DFT results

zinc-blende GaAs (F-43m), As on Ga's site next to a vacancy of Ga, charge 0, spin 1/2, about C1 symmetry, nucleus: As with 4 Ga at 2.46 to 2.48 Å, 4.06 Å from the atom with the most spin
functional: DD-PBE0 on HSE06 geometries
remark: probably depends on the cell's size
arsenic-75 quadrupolar coupling constant CQ: 20.2 MHz
atomic spin population (Voronoi partitioning): 0.041 electrons